Calculated properties

1. IrTeBr (Pmmn, #59): HSE06+D3(BJ) (remark: doubtful: it includes the strain energy of another functional's geometry) ΔH_f -0.44 eV per atom